Simulation summary

With transition-state theory on ωB97M-V//r2SCAN+rVV10, we obtain for the reaction O-H* + PH3 → O-PH2* + H2 on dehydrated a-SiO2 (1.4 free OH nm⁻², strained and exposed Si) (at a gas pressure of 10 Pa, in a 1.45 nm² simulation cell) (remark: r2SCAN+rVV10 missed its lab check on sticking probabilities; one patch of a glass that a learned potential made; other bonds change too; the slab has a lower form; with estimated vibrations) a log10(r_net / s⁻¹) per site at 150 °C, competing reactions neglected of -33.0, a log10(r_net / s⁻¹) per site at 250 °C, competing reactions neglected of -26.7, a log10(r_net / s⁻¹) per site at 350 °C, competing reactions neglected of -22.4 and a log10(r_net / s⁻¹) per site at 450 °C, competing reactions neglected of -19.2.